Ir single atom on defective free-standing 1H-WS2 monolayer with one missing W atom, at the saddle point for penetration through the sheet | r²SCAN+rVV10 (remark: a lower path may be missing) | out-of-plane distance from the center plane of the sheet: 0.27 Å | Ir Bader charge: 0.32 e | Ir magnetic moment (Hirshfeld): 0.10 μB | M_tot: 1 μB | nearest-neighbor Ir–S distance: 2.25 Å | nearest-neighbor Ir–W distance: 2.96 Å
amorphous Al2O3 with 7.2×10¹⁴ OH/cm², reaction O-H* + MoOCl4 → O-MoOCl3* + HCl at a full inhibitor layer of butylphosphonic acid (bound by BuPO3H2 + OH* → PC4H10O3* + H2O; 5.4 per nm²), less one molecule per cell,, lateral cell area 1.11 nm², under 10 Pa of gas | transition-state theory on optB88-vdW//r²SCAN+rVV10 (remark: not checked against measurements; from a constrained structure, not a true saddle; one patch of a glass that a learned potential made; the reference layer relaxed to a lower form; the slab has a lower form; the true top may be higher; with estimated vibrations) | log10(k/s⁻¹) from the adsorbed state at 400 °C: -1.9
electron-attachment-induced cleavage of vapor-phase TaHF3 into neutral TaF3 and the atomic hydrogen anion | CCSD(T)//ωB97X-D3(BJ) (remark: not checked against measurements) | thermodynamic threshold energy at 0 K: 1.79 eV
Ir(111) with 8.8×10¹⁴ F/cm² on its terrace, etch step *IrF4 + *F → IrF5(g) (the Ir is an adatom, and takes F from the terrace), cell area 1.02 nm² | RPBE//r²SCAN+rVV10 (remark: not checked against measurements; its electronic state is in doubt; the initial surface has a lower form; the open-shell product is less sure) | ΔE_rxn (to separated products): 1.28 eV
clean NiSi(010) surface (indexed in Pnma with b as the shortest axis), surface Si atom (bonded to 4 Ni and Si, and to P of the adsorbate; 0.1 Å above the adsorbate-free surface's top heavy atom; one of 2 alike) beside reacted PH3 (split into PH2 (on Si) and H (on Si)), adsorbed at an areal density of 0.89/nm² | PBEsol ΔSCF on r²SCAN+rVV10 geometries (remark: its lab check passed, but had no case like this; the thin slab distorts; the surface is metastable, as it has a lower form; other products may be lower) | Si 2p3/2 XPS peak position on a Fermi-referenced binding-energy scale calibrated with one measured line: 99.69 eV | Si 2p3/2 chemical shift referenced to the substrate's own Si 2p3/2 line: -0.08 eV
zinc blende indium phosphide (space group F-43m), Pd_i | hybrid DFT (HSE06) (remark: a lower state may be missing; less sure for a partly filled d or f shell; this method missed its lab check) | ε(1+/0) − Ev: 0.14 eV | Ec − ε(1+/0): 1.27 eV
clean Mo(110) surface, HfCl4 adsorbed on a full inhibitor layer of (dimethylamino)trimethylsilane (bound by SiMe3(NMe2) → SiC5H14N* + ½ H2; 2.0 per nm²), supercell area of 1.54 nm² | optB88-vdW//r²SCAN+rVV10 (remark: not checked against measurements; it binds more strongly between the inhibitors) | E_ads of the molecule (negative = bound): -0.56 eV
cubic rhodium (Rh) (space group Fm-3m), F_i, P_F2 = 1 bar, solid solution only, compounds not considered | PBEsol on rescaled r²SCAN geometries (remark: not checked against measurements) | log10 of the equilibrium concentration of dissolved F in atoms per host atom at 100 °C: -46.2 | log10 of the equilibrium concentration of dissolved F in atoms per host atom at 400 °C: -27.6 | log10 of the equilibrium concentration of dissolved F in atoms per host atom at 800 °C: -18.9
cubic copper (Cu) (space group Fm-3m), cleavage on the (210) plane | DFT (r2SCAN) (remark: this method missed its lab check; leaves out plastic flow and lattice trapping) | mode I critical stress intensity factor from the Griffith criterion, minimized over crack-front directions: 0.77 MPa m^0.5 | maximum Griffith mode-I fracture toughness over crack-front directions: 0.83 MPa m^0.5
cubic tungsten (W) (space group Im-3m), free-standing 1.79 nm thick (110) film, 8 monolayers, 300 K, transport along [001] | PBEsol + non-self-consistent spin-orbit coupling on rescaled r²SCAN geometries (remark: not checked against measurements) | ballistic conductance per unit width at E − EF = -0.2 eV: 23.2 G₀/nm | ballistic conductance per unit width at E − EF = -0.1 eV: 23.1 G₀/nm | ballistic conductance per unit width at E − EF = +0.1 eV: 24.8 G₀/nm | ballistic conductance per unit width at E − EF = +0.2 eV: 25.5 G₀/nm
the gas-phase ligand exchange RuF5 + AlH3 → RuHF4 + AlH2F | transition-state theory with Eckart tunneling on ωB97M-V//ωB97X-D3(BJ) (remark: not checked against measurements; part of the path wasn't followed, so the barrier may be higher; overstated, as the saddle lies below the reactants; the pair may be trapped as a complex) | common logarithm of the high-pressure limiting rate coefficient in cm³ molecule⁻¹ s⁻¹ at 100 °C: -9.5 | common logarithm of the high-pressure limiting rate coefficient in cm³ molecule⁻¹ s⁻¹ at 200 °C: -9.8 | common logarithm of the high-pressure limiting rate coefficient in cm³ molecule⁻¹ s⁻¹ at 300 °C: -10.2 | common logarithm of the high-pressure limiting rate coefficient in cm³ molecule⁻¹ s⁻¹ at 400 °C: -10.5
the gas-phase dissociation GeCpMe3 → GeCpMe2 + CH3 | r²SCAN-D4//ωB97X-D3(BJ) (remark: not checked against measurements) | bond dissociation energy D_0: 3.11 eV
Ru(C2H4)F4* fragmentation step giving RuF4* + C2H4* on an Ru(0001) slab | harmonic transition-state theory on RPBE//rev-vdW-DF2 | lg(k_fwd/s⁻¹) at 200 °C: 3.8 | lg(k_fwd/s⁻¹) at 300 °C: 5.3 | lg(k_fwd/s⁻¹) at 400 °C: 6.4 | log₁₀(k_−1/s⁻¹), reverse step, per site with θ = 1 for each reacting adsorbate, T = 300 °C: 5.7
gas-phase reaction Ru(EtCp)(dmpd) → Ru(cyclo[C(CH2)CHCHCHCH])(dmpd) + CH3, dmpd: 2,4-dimethylpentadienyl | ωB97M-V//PBE0-D3(BJ) (remark: not checked against measurements) | enthalpy change for the reaction at 298 K: 343.2 kJ/mol
amorphous In-Ga-Zn oxide (In:Ga:Zn = 1:1:2), O atom (bonded to 1 In, 1 Ga and 2 Zn at 1.88 to 2.26 Å), defect-free, quenched sample 6 | HSE06 on r²SCAN geometries (remark: such values missed their lab check; a learned potential made the glass) | ¹⁷O quadrupolar coupling constant C_Q: 2.70 MHz
Ba-doped SrTiO3 perovskite (3 Ba replacing Sr per 4 f.u.), lowest arrangement found, (001) film at -1% biaxial strain, space group Pm, pseudocubic axes a ≤ b | DFT (PBEsol) (remark: the same calculation in PBEsol on the r2SCAN+rVV10 structure missed its lab check; functionals give different space groups; for one orientation of the dopants) | a-axis high-frequency permittivity ε∞: 6.33 | relative permittivity at optical frequencies for E ∥ b: 6.33 | high-frequency dielectric constant along c: 5.74